Calculated properties

Crystal & Symmetry & System & Method & Remark & Result \\
\hline
amorphous InZnO_x (In/Zn = 1/3) & - & Zn atom (neighbours O at 1.92, 1.96, 1.99 and 2.04 Å; nearest metal Zn at 2.62 Å; 2.15 Å from the defect) at an O vacancy (charge +1; the missing O was bonded to 1 In and 3 Zn; nearest metals In at 1.9 Å, Zn at 2.2 Å, Zn at 2.5 Å, Zn at 2.5 Å and In at 3.3 Å) & LAK on r2SCAN geometries & not checked against measurements; a learned potential made the glass; it may ionize in a larger cell; the isotropic part lacks core polarization; this form is never the stable one in HSE06 & isotropic ⁶⁷Zn hyperfine coupling 5.4 MHz; principal ⁶⁷Zn hyperfine value (smallest in size) 2.1 MHz; principal ⁶⁷Zn hyperfine value (middle in size) 5.6 MHz; principal ⁶⁷Zn hyperfine value (largest in size) 8.4 MHz \\
fluorine substituting for oxygen in amorphous indium zinc oxide with In:Zn = 1:2 & - & - & HSE06 & a learned potential made the glass; not checked against measurements & standard deviation over sites of the reaction energy of filling the O vacancy (from ½F2, charge +2 when empty and +1 when filled, Fermi level at the conduction band minimum) 0.65 eV \\
gas-phase reaction ZnCl(NiPr2) → ZnHCl + iPrN=CMe2 & - & - & ωB97M(2)//PBE0-D3(BJ) & not checked against measurements & activation enthalpy at 298 K (one step) 168.7 kJ/mol \\
β-trisilicon tetranitride & - & oxygen–oxygen complex ($\mathrm{O_{i}}$–$\mathrm{O_{i}}$), charge -2, on the N site with 3 Si at 1.73 to 1.74 Å, atom: O with 2 Si at 1.61 to 1.76 Å, part of the defect & r2SCAN & - & Bader charge of O (ground state) -1.62 e \\
gaseous Hf(O)H2 & - & name: dihydridooxohafnium & binary-encounter-Bethe (BEB) theory on Hartree-Fock orbitals with an ωB97M-V threshold & not checked against measurements; Hartree-Fock's electronic state may differ from DFT's & electron-impact ionization rate coefficient (Maxwellian electrons, kT = 2 eV) 1.9e-16 m³/s; electron-impact ionization rate coefficient (Maxwellian electrons, kT = 3 eV) 1.7e-15 m³/s; electron-impact ionization rate coefficient (Maxwellian electrons, kT = 5 eV) 1.1e-14 m³/s; electron-impact ionization rate coefficient (Maxwellian electrons, kT = 10 eV) 5.3e-14 m³/s \\
gas-phase reaction W(NtBu)2H2 → W(NtBu)2H + H & - & - & ωB97M-V//PBE0-D3(BJ) & not checked against measurements & bond dissociation enthalpy at 298 K 338.9 kJ/mol; Gibbs energy of reaction at 298 K and 1 bar 302 kJ/mol; Gibbs energy of reaction at 500 K and 1 bar 276 kJ/mol; Gibbs energy of reaction at 700 K and 1 bar 250 kJ/mol \\
missing oxygen atom in amorphous In-Ga-Zn oxide with In, Ga and Zn in the atomic ratio 1:3:2 & - & - & HSE06 & a learned potential made the glass; not checked against measurements & standard deviation over samples of the long-range migration barrier from the deepest site (charge +2) 0.20 eV \\
bare Cu(111) surface & - & ordered monolayer of the phosphonic acid C2H7O3P (R-PO(OH)2 → RPO3H* + ½ H2, R = ethyl) & BEEF-vdW on rev-vdW-DF2 geometries & this kind of calculation missed its lab check & packing density with the lowest energy per molecule (out of 3.64, 4.55 and 5.21) 4.55 molecules/nm² \\
N dangling bond (backed by three Si) near the interface of Si3N4 on Si(111) & - & 5.1 Å from interface 1 on the amorphous Si$_{3}$N$_{4}$ side, E$_{F}$ at the valence-band top of Si, relative to molecular H$_{2}$ & HSE06 & one site in one model; not checked against measurements & formation energy from the H-passivated site (charge -1) 1.20 eV \\
alpha-aluminium oxide & - & carbon–vacancy complex ($\mathrm{C_{Al}}$–$\mathrm{V_{Al}}$), charge +3, spin 5/2, about C1 symmetry, nucleus: O with 4 Al at 1.86 to 2.07 Å, 2.46 Å from the atom with the most spin & HSE06 & - & net p spin on the atom (in its PAW sphere) 0.138 electrons \\
dissociation of adsorbed SiHBr$_{3}$ into SiHBr$_{2}$* and Br* on Si-terminated t-WSi$_{2}$(112) (tetragonal) & - & - & harmonic transition-state theory on optB88-vdW//rev-vdW-DF2 & the same calculation in rev-vdW-DF2 missed its lab check on barriers & log10 of the forward rate constant in s⁻¹ (200 °C) 8.3; log10 of the forward rate constant in s⁻¹ (300 °C) 9.0; log10 of the forward rate constant in s⁻¹ (400 °C) 9.6; log10 of the backward rate constant in s⁻¹ (300 °C, per site at unit coverages) -4.2; log10 of the reaction probability per collision from the gas (300 °C) -2.7 \\
monoclinic HfO2 & P21/c & Si on Hf's site, net spin 0 μB at charge 0 and 1 μB at charge -1, in a metastable form at charge 0 & HISS + one-dimensional multiphonon theory with HSE06 coupling & one vibration describes it poorly; from an extrapolated curve; such values missed their lab check badly, and real capture can be far faster & direct multiphonon capture cross-section at 300 K (electron capture at charge 0) 1.9e-21 cm² \\
reaction cyclo[C(CCH)CCHCHCH]* → cyclo[C(C)CCHCHCH]* + CH* on Al/Ni-terminated NiAl(110) & - & - & harmonic transition-state theory on rev-vdW-DF2 & this method missed its lab check on barriers & log10 of the forward rate constant in s⁻¹ (200 °C) -2.6; log10 of the forward rate constant in s⁻¹ (300 °C) 0.1; log10 of the forward rate constant in s⁻¹ (400 °C) 2.0; log10 of the backward rate constant in s⁻¹ (300 °C, per site at unit coverages) 5.5 \\
TaF$_{2}$ + H⁻ channel of DEA to gaseous TaHF$_{2}$ & - & - & ωB97M-V//ωB97X-D3(BJ) & not checked against measurements; a ground state's spin is unsure & thermochemical threshold energy at 0 K 2.48 eV \\
CH adsorbed on Ni/Si-terminated NiSi(010) (axes b < a < c) & - & - & rev-vdW-DF2 & - & net Bader charge on the adsorbate -1.55 e; work function change on adsorption (one adsorbate per 1.16 nm²) -0.12 eV; highest harmonic wavenumber of the adsorbate 2988 cm-1 \\
wurtzite AlN co-doped with Mg (37.5% of cation sites) and W (12.5% of cation sites) & - & zero stress, one Al$_{24}$Mg$_{18}$W$_{6}$N$_{48}$ special quasirandom structure (SQS) & HSE06 & - & longitudinal sound speed along c at open circuit 6.68 km/s \\
Co (cobalt metal) & Fm$\bar{3}$m & fluorine in an interstitial position, ferromagnetic host, a further low-energy position, fluorine adjacent to 6 cobalt atoms, 1.78 Å from the closest cobalt site of the undistorted lattice & r2SCAN on rescaled RPBE geometries & not checked against measurements; this functional tends to overestimate metals' moments & relative energy (above RPBE's most stable site, which has F next to 4 Co; without zero-point energy) -0.45 eV \\
the reaction MoOCl4* + BH2* → MoOCl3* + BH2Cl* on Mo(110) & - & - & r2SCAN+rVV10//rev-vdW-DF2 & this method puts whole depositions too far uphill & reaction energy (each species adsorbed separately) -0.06 eV \\
C49 TiSi2 & Cmcm & (111) top surface, current in that plane and perpendicular to [10-1], single crystal with fully diffuse surfaces & r2SCAN + a Boltzmann size-effect model & not checked against measurements; its bulk resistivity comes from a calculation that missed its lab check & square-wire resistivity at 295 K (5 nm wide) 133 μΩ cm; square-wire resistivity at 295 K (10 nm wide) 84.8 μΩ cm; square-wire resistivity at 295 K (20 nm wide) 60.1 μΩ cm \\
SnH$_{2}$(OH$_{2}$) → SnH$_{2}$ + H$_{2}$O (gas phase) & - & - & r2SCAN-D4//ωB97X-D3(BJ) & not checked against measurements & bond dissociation energy at 0 K 0.55 eV \\
the gas-phase oxidative addition Co(CO)3 + NH3 → CoH(NH2)(CO)3 & - & - & PBE0-D3(BJ)//ωB97X-D3(BJ) & the same calculation in ωB97M-V missed its lab check on activation energies & activation enthalpy at 298 K (from separated reactants, doublet path) 90.3 kJ/mol \\
gaseous GeI3 & - & - & PBE0-D3(BJ) & - & dipole moment 0.52 D; HOMO energy -6.84 eV; calculated HOMO-LUMO gap 2.23 eV; zero-point energy 5.3 kJ/mol; standard entropy at 298 K 388 J/(mol K); harmonic wavenumber of the strongest infrared band 251 cm-1 \\
m-Hf$_{0.5}$Zr$_{0.5}$O$_{2}$ (space group P21/c) with substitutional La at 12.5% and Ce at 6.25% of cation sites plus charge-compensating vacancies at 3.12% of O sites & - & zero stress, one Hf$_{13}$Zr$_{13}$La$_{4}$Ce$_{2}$O$_{62}$ special quasirandom structure (SQS) & HSE06 & - & mean static permittivity (at fixed strain) 20.6; lowest principal static permittivity (at fixed strain) 18.1; middle principal static permittivity (at fixed strain) 20.9; highest principal static permittivity (at fixed strain) 22.8 \\
InGaZnO$_{4}$ (indium gallium zinc oxide) & P2/m & substitutional silver on the gallium site, Ga and Zn ordered in rows, charge -1, spin 1/2, about Cs symmetry, nucleus: In with 6 O at 2.16 to 2.23 Å, 3.68 Å from the atom with the most spin & DD-PBE0 on HSE06 geometries & the isotropic part lacks core polarization & isotropic ¹¹⁵In hyperfine coupling a -13.6 MHz; axial ¹¹⁵In hyperfine coupling b (A∥ = a + 2b) 0.70 MHz \\